* In5GaP4Bi2 [P3m1]: PET-MAD-S 1.6 (machine-learned potential) Hill-averaged shear modulus G_H 23.06 GPa, Young's modulus (Voigt–Reuss–Hill average) 60.37 GPa, stiffness matrix element C11 82.27 GPa, stiffness matrix element C12 35.93 GPa, stiffness matrix element C13 34.33 GPa, stiffness matrix element C33 102.7 GPa
* RbLiTeCl6 [P312]: PET-MAD-S 1.6 (machine-learned potential) Hill-averaged shear modulus G_H 6.73 GPa, Young's modulus (Voigt–Reuss–Hill average) 17.45 GPa, stiffness matrix element C11 26.94 GPa, stiffness matrix element C12 11.25 GPa, stiffness matrix element C13 9.60 GPa, stiffness matrix element C33 17.19 GPa